DFT results

* ordered In0.5Ga0.5S, sheet, under an in-plane biaxial strain of +2%: PBE lowest optical phonon frequency at Γ (imaginary shown as negative) 53.89 cm^-1